We ran CHGNet 0.3.0 (machine-learned potential) on L10 CuNi and found that its alloy formation energy referenced to the Fm-3m phases of nickel and copper is 10.59 meV/atom.